formula & space group & case & method & CO adsorption energy (BEEF-vdW) [eV] \\
\hline
Hf12Re5Os4Ag5 & Cmmm & (100) surface, slab: large & BEEF-vdW, on RPBE's structures & -0.31 \\
Ti$_{2}$P$_{3}$ & No. 166 & (0001) slab, slab: large & BEEF-vdW, on RPBE's structures & -0.62 \\
TiSiAs & No. 129 & (001) slab, slab: large & BEEF-vdW, on RPBE's structures & -0.48 \\
Mo16Ga5Al7B16 & Cmm2 & (001) surface, slab: large & BEEF-vdW, on RPBE's structures & -0.41 \\